harmonic transition-state theory on optB88-vdW//rev-vdW-DF2 gives the reaction SiH4* + F* → SiH3* + HF* on Rh(111) precovered with 11.9 F per nm² (periodic surface cell of 1.01 square nanometres) (remark: the same calculation in rev-vdW-DF2 missed its lab check on clean surfaces' barriers; an adsorbed state may be short-lived; a lower path, on which other bonds change too, may exist) a log10 of the site-normalized backward rate constant in s⁻¹ at unit coverages, 300 °C of -9.3.

harmonic transition-state theory on r2SCAN+rVV10//rev-vdW-DF2 gives NiCl2* → NiCl* + Cl* on Si-precovered Ni/Si-terminated NiSi(111) (2.6 Si/nm²) (periodic surface cell of 1.16 square nanometres) (remark: the same calculation in rev-vdW-DF2 missed its lab check on clean surfaces' barriers) a log10 of the site-normalized backward rate constant in s⁻¹ at unit coverages, 300 °C of 4.9 and a log10 of the fraction of gas-phase collisions with the surface that lead to reaction at 300 °C of 0.0.

harmonic transition-state theory on rev-vdW-DF2 gives BH3* → BH2* + H* on Mo(321) precovered with 10.8 F/nm² (periodic surface cell of 1.11 square nanometres) (remark: this method missed its lab check on clean surfaces' barriers) a log10 of the site-normalized backward rate constant in s⁻¹ at unit coverages, 300 °C of 10.8.

harmonic transition-state theory on RPBE//rev-vdW-DF2 predicts that the reaction Ru(PhEt)* + O* → Ru(cyclo[C(CHCH3)CHCHCHCHCH])* + OH* on Ru(0001) (PhEt: ethylbenzene) (remark: an adsorbate's ring lies on the surface, and has nearly left its metal; the barrier may be too low, as DFT didn't follow the whole path) has a log10 of the site-normalized backward rate constant in s⁻¹ at unit coverages, 300 °C of 10.7.

harmonic transition-state theory on rev-vdW-DF2 gives the reaction IrCp(CO)2* → Ir(CO)2* + (Cp)* on Ir(100) (remark: this method missed its lab check on barriers; it probably has a faster way to split) a log10 of the site-normalized backward rate constant in s⁻¹ at unit coverages, 300 °C of 0.0 and a log10 of the fraction of gas-phase collisions with the surface that lead to reaction at 300 °C of 0.0.

harmonic transition-state theory on optB88-vdW//rev-vdW-DF2 predicts that the surface step AlH(CH3)2(ads) → AlH(CH3)(ads) + CH3(ads) on Al/Ni-terminated NiAl(110) with a preadsorbed Cp coverage of 2.4 nm⁻² (periodic surface cell of 1.64 square nanometres) (remark: the same calculation in rev-vdW-DF2 missed its lab check on clean surfaces' barriers; the search may have missed a lower arrangement of the layer) has a log10 of the site-normalized backward rate constant in s⁻¹ at unit coverages, 300 °C of 10.4.